Task: estimate the DFT (PBEsol) result for HfCu2Al (P63/mmc).
Answer: density of states within about 0.2 eV of the Fermi level 0.328 states/eV per atom, shear modulus (Hill average) 80.39 GPa, Young's modulus (Hill average) 203.9 GPa, elastic constant C11 254.4 GPa, elastic constant C12 100.2 GPa and elastic constant C13 84.73 GPa

Q: What does hybrid DFT (HSE06) give for Au₂In₂Sb (P-3m1) (-1.5% uniaxial strain along [11-20])?
A: The density of states within about 0.2 eV of the Fermi level is 0.357 states/eV per atom.

Q: What does DFT (PBEsol) give for Ti₃Ge₂Si₄ (C222)?
A: The density of states within about 0.2 eV of the Fermi level is 0.426 states/eV per atom, the shear modulus (Hill average) is 116.4 GPa, the Young's modulus (Hill average) is 275.5 GPa, the Poisson's ratio (Hill average) is 0.183, the longitudinal speed of sound in a polycrystal is 7.634 km/s and the transverse speed of sound in a polycrystal is 4.753 km/s.

Q: What does r2SCAN+rVV10 give for W₂IrNiCu₂Al₂ (P-4m2)?
A: The density of states within about 0.2 eV of the Fermi level is 0.725 states/eV per atom.

Task: estimate the r2SCAN-L result for Sc₃Ru₂Au (Cmmm).
Answer: density of states within about 0.2 eV of the Fermi level 0.306 states/eV per atom

Task: estimate the DFT (r2SCAN) result for CaCuGeSi2 (I4mm) (on the lattice of CaPtGeSi2).
Answer: density of states within about 0.2 eV of the Fermi level 0.194 states/eV per atom, Drude plasma energy (mean over directions) 5.444 eV, Drude plasma energy (in the basal plane) 6.460 eV, Drude plasma energy (along c) 2.332 eV, resistivity times mean free path, ρλ (mean over directions) 19.28 10⁻¹⁶ Ω m² and resistivity times mean free path, ρλ (in the basal plane) 14.23 10⁻¹⁶ Ω m²

Q: What does hybrid DFT (HSE06) give for NbIrTiAl (F-43m) (on the lattice of NbIrCuAl)?
A: The density of states within about 0.2 eV of the Fermi level is 0.085 states/eV per atom, the spin polarisation near the Fermi level is 57.26 % and the largest spin moment on one atom is 1.775 μB.

Task: estimate the hybrid DFT (HSE06) result for Fe3NiB2 (Fmm2).
Answer: density of states within about 0.2 eV of the Fermi level 0.299 states/eV per atom, spin polarisation near the Fermi level -16.34 % and largest spin moment on one atom 3.067 μB

Task: estimate the hybrid DFT (HSE06) result for Zr₂Co (I4/mmm).
Answer: density of states within about 0.2 eV of the Fermi level 0.522 states/eV per atom, spin polarisation near the Fermi level -13.63 %, shear modulus (Hill average) 64.40 GPa, Young's modulus (Hill average) 161.8 GPa, elastic constant C11 204.2 GPa and elastic constant C12 59.30 GPa

Q: What does AM05+SOC give for CaLaIrZn (Amm2)?
A: The density of states within about 0.2 eV of the Fermi level is 0.696 states/eV per atom and the mean Fermi velocity is 3.332 10⁵ m/s.

Q: What does DFT (r2SCAN) give for WVN (P3m1)?
A: The density of states within about 0.2 eV of the Fermi level is 0.726 states/eV per atom, the mean Fermi velocity is 5.052 10⁵ m/s, the Drude plasma energy (mean over directions) is 6.907 eV, the Drude plasma energy (in the basal plane) is 6.671 eV, the Drude plasma energy (along c) is 7.356 eV and the resistivity times mean free path, ρλ (mean over directions) is 5.751 10⁻¹⁶ Ω m².

Q: What does DFT (r2SCAN) give for Ge2PtS2Te (P3m1)?
A: The density of states within about 0.2 eV of the Fermi level is 0.578 states/eV per atom.

Q: What does DFT (r2SCAN) give for Sn₂PbSi (P-6m2) (-1% uniaxial strain along [0001])?
A: The density of states within about 0.2 eV of the Fermi level is 0.161 states/eV per atom, the energy relative to the unstrained cell is 0.748 meV/atom and the uniaxial stress, positive in tension is -0.836 GPa.

Task: estimate the hybrid DFT (HSE06) result for MnFeNiGa (F-43m) (at 10 GPa).
Answer: density of states within about 0.2 eV of the Fermi level 0.812 states/eV per atom and spin polarisation near the Fermi level -67.79 %

Q: What does DFT (LDA) give for La₃In₂Al (P-3m1)?
A: The density of states within about 0.2 eV of the Fermi level is 0.529 states/eV per atom.

Q: What does LAK give for MoMnFeAl (P4mm) (+3.6% biaxial strain in the (100) plane, other dimensions held)?
A: The density of states within about 0.2 eV of the Fermi level is 0.342 states/eV per atom, the mean Fermi velocity is 2.630 10⁵ m/s, the energy relative to the unstrained cell is 48.86 meV/atom and the mean in-plane stress, positive in tension is 15.46 GPa.

Task: estimate the hybrid DFT (HSE06) result for InGa₄AsBi₄ (R3m).
Answer: density of states within about 0.2 eV of the Fermi level 0.060 states/eV per atom

Task: estimate the DFT (LDA) result for YTiRh₂ (P4/mmm).
Answer: density of states within about 0.2 eV of the Fermi level 0.878 states/eV per atom and mean Fermi velocity 2.979 10⁵ m/s

Task: estimate the DFT (PBEsol) result for Ti₆GaC (R-3).
Answer: density of states within about 0.2 eV of the Fermi level 1.024 states/eV per atom, shear modulus (Hill average) 56.81 GPa, Young's modulus (Hill average) 148.4 GPa, elastic constant C11 199.1 GPa, elastic constant C12 80.20 GPa and elastic constant C13 88.37 GPa

Task: estimate the OFR2 result for SrRhGa (P4/nmm) (+1.5% biaxial strain in the (001) plane).
Answer: density of states within about 0.2 eV of the Fermi level 0.263 states/eV per atom, energy relative to the unstrained cell 3.462 meV/atom and mean in-plane stress, positive in tension 1.860 GPa

Task: estimate the DFT (r2SCAN) result for LaCu₂Al₃ (P6/mmm).
Answer: density of states within about 0.2 eV of the Fermi level 0.276 states/eV per atom

Task: estimate the DFT (LDA) result for TiRuRh₂ (P4/mmm).
Answer: density of states within about 0.2 eV of the Fermi level 1.032 states/eV per atom and mean Fermi velocity 4.087 10⁵ m/s

Task: estimate the rVV10 result for Ti₂SSeTe₂ (Pm).
Answer: density of states within about 0.2 eV of the Fermi level 0.448 states/eV per atom

Task: estimate the vdW-DF2 result for CdTlF₆ (R-3).
Answer: density of states within about 0.2 eV of the Fermi level 0.485 states/eV per atom

Q: What does DFT (PBEsol) give for NaO₃ (P2₁) (-0.5% uniaxial strain along [001])?
A: The density of states within about 0.2 eV of the Fermi level is 1.153 states/eV per atom.

Task: estimate the WC result for Sc₂S (P6₃/mmc).
Answer: density of states within about 0.2 eV of the Fermi level 1.670 states/eV per atom

Task: estimate the DFT (LDA) result for Nb₂PbC (P6₃/mmc).
Answer: density of states within about 0.2 eV of the Fermi level 0.456 states/eV per atom

Task: estimate the DFT (PBEsol) result for Si₄C₃Ge (Pmm2) (+2% biaxial strain in the (001) plane).
Answer: density of states within about 0.2 eV of the Fermi level 0.099 states/eV per atom and mean in-plane stress, positive in tension 5.773 GPa

Task: estimate the HSE03 result for MgSn (Pm-3m).
Answer: density of states within about 0.2 eV of the Fermi level 0.413 states/eV per atom

Task: estimate the hybrid DFT (HSE06) result for Ta₂VCo₂Ni (C2/m).
Answer: density of states within about 0.2 eV of the Fermi level 0.501 states/eV per atom, shear modulus (Hill average) 134.0 GPa, Young's modulus (Hill average) 341.7 GPa, Poisson's ratio (Hill average) 0.275, longitudinal speed of sound in a polycrystal 5.852 km/s and transverse speed of sound in a polycrystal 3.258 km/s

Task: estimate the DFT (r2SCAN) result for ScHfIr₂ (Cmmm).
Answer: density of states within about 0.2 eV of the Fermi level 0.409 states/eV per atom, mean Fermi velocity 5.974 10⁵ m/s, Drude plasma energy (mean over directions) 5.329 eV and resistivity times mean free path, ρλ (mean over directions) 12.62 10⁻¹⁶ Ω m²

Task: estimate the DFT (LDA) result for Ir₂Si (Fm-3m).
Answer: density of states within about 0.2 eV of the Fermi level 0.830 states/eV per atom and mean Fermi velocity 6.552 10⁵ m/s